| Crystal | Functional | B_0 [GPa] |
|---|---|---|
| MAX-phase Mn2GaC | DFT-r2SCAN | 165 |